Computed values

CoPt3GeSi3 in Pm / PBEsol / near-Fermi-level density of states (DOS, window half-width ≈ 0.2 eV): 0.303 states/eV per atom
RhCo2Ag in P3m1, #156 / revPBE / magnetization M: 1.0 μB per atom